DFT results

RPBE//r2SCAN+rVV10 run on α-quartz SiO2(0001) with 9.7 geminal silanols per nm², etch step (*O)Si(OH)3 + H3PO4(g) → *OH + Si(OH)3(OPO(OH)2)(g) (H3PO4 breaking the last Si-O back bond; once the site has reacted with 1 H2O), 1.44 nm² cell (remark: r2SCAN+rVV10 missed its lab check on barriers; a barrierless path may exist; a higher saddle may lie on the way) finished: activation barrier (from the adsorbed state) = 2.53 eV, transition-state energy (relative to the separated reactants) = 2.11 eV, reverse barrier (from the adsorbed products) = 1.99 eV, overall barrier (largest rise from any state to a later one, desorption included) = 2.53 eV